Calculations on monoclinic Al₅As₃S₃ (No. 4) with HSE06 yield a theoretical band gap of 3.11 eV.
Calculations on beta-MgCl2 (P-3m1) with HSE06 yield a theoretical band gap of 6.99 eV. In experiments on MgCl2 (R-3m), the band gap is 9.2 eV.
With HSE06, we obtain for rock-salt caesium fluoride (No. 225) a theoretical band gap of 7.37 eV. As measured, it has a band gap of 9.8 eV (NaCl structure).
Calculations on orthorhombic caesium lead fluoride (CsPbF₃) (No. 63) with HSE06 yield a theoretical band gap of 4.85 eV.
Calculations on zinc rhodate spinel with DD-RSH-CAM with spin-orbit coupling yield a theoretical band gap of 3.70 eV. As measured, it has a band gap of 2.1 eV (normal spinel, approximate; ligand-field gap).
With HSE06, we obtain for H-type La2Si2O7 (P-1) a theoretical band gap of 6.76 eV.
With r2SCAN, we obtain for SrNiO2 (P212121) a theoretical band gap of 1.40 eV.
Calculations on monoclinic TlScSiSeS₃ (No. 4) (start: r²SCAN) with GW (G₀W₀@r2SCAN) yield a theoretical band gap of 3.48 eV.
With r2SCAN, we obtain for orthorhombic Sr₃GaO (No. 74) a theoretical band gap of 0.00 eV.
Calculations on tetragonal Rb₂CdO₂ (No. 139) with G0W0 with spin-orbit coupling yield a theoretical band gap of 3.82 eV.
Calculations on monoclinic Ca₃AgAlAs₂Se₂ (No. 10) with HSE06 yield a theoretical band gap of 1.47 eV.
With HSE06, we obtain for orthorhombic CsTaMoSe₂S₂ (No. 25) a theoretical band gap of 1.33 eV.
With HSE06, we obtain for SnSbSe2I (P321) a theoretical band gap of 1.10 eV.
Calculations on rhombohedral CaCdIn(OH)S₃ (No. 166) with HSEsol yield a theoretical band gap of 2.18 eV.
With r2SCAN, we obtain for Ti4Ta2C4Sb3 (P-6m2) a theoretical band gap of 0.00 eV.
Calculations on BaCaMgTe3 (Cmcm) with r2SCAN+rVV10 yield a theoretical band gap of 1.84 eV.